Simulation summary

GeSb2Se4 in R3m by rev-vdW-DF2 → unit cell dimension a 4.023 Å, c 39.03 Å, density 5.754 g/cm^3, average distance from each atom to its closest neighbor 2.792 Å, average interlayer spacing 13.01 Å
Hf3ZrMn8 in P3m1 by PET-OMat-S (machine-learned potential) → E_form -0.3 eV/atom
Pb2TeSe in P4/mmm by GFN1-xTB (tight binding) → energy relative to the composition-weighted average of PbTe and PbSe in their Fm-3m forms 39.53 meV per atom
magnesium metasilicate (MgSiO3) in R32, neutral Mg vacancy (V(Mg)), 40-atom supercell, referenced to the pure elements by DFT (r2SCAN) (remark: doubtful: it includes the strain energy of another functional's geometry) → E_form 8.5 eV